Calculated properties

1. aqueous [SnCl6]²⁻, octahedral, singlet: ωB97M-V/SMD//B3LYP-D4 with no outer waters Sn–Cl Wiberg BO 0.57